Computed values

methylated amorphous SiO2 (a model of SiOCH), with 2.8 Si-CH3 and 1.4 OH per nm², reaction [C4H7O2]* + Ru(EtCp)2 → EtCp* + [C4H7O2]Ru(EtCp) (Ru(EtCp)2 = bis(ethylcyclopentadienyl)ruthenium) at a full inhibitor layer of butanoic acid (bound by nPrCOOH + OH* → C4H7O2* + H2O; 0.7 per nm²), 1.45 nm² cell, gas at 10 Pa; transition-state theory on optB88-vdW//r2SCAN+rVV10 (remark: not checked against measurements; a higher saddle may lie on the way; from a constrained structure, not a true saddle; one patch of a glass that a learned potential made; the slab may have a lower form; with estimated vibrations); lg(k/s⁻¹) for the reaction starting from the adsorbed state, 250 °C: -14.0